- bare Mo(110) versus amorphous SiO2 with 4.1 OH per nm², initial uptake of Mo(CO)6 after the inhibitor HCOOH (100 Pa; a layer with a one-molecule gap in each cell wherever it stays), precursor at 10 Pa: transition-state theory on optB88-vdW//r2SCAN+rVV10 (no better than guessing on published processes) (remark: r2SCAN+rVV10 missed its lab check on sticking probabilities; first steps on ideal surfaces, not a film's selectivity; one patch of a glass that a learned potential made; the slab has a lower form; this approach missed its lab check on selectivity; uptake on SiO2 is rough) log10 of the ratio of the uptake rate on Mo(110) to that on SiO2 at 150 °C -5.7, log10 of the ratio of the uptake rate on Mo(110) to that on SiO2 at 250 °C -5.1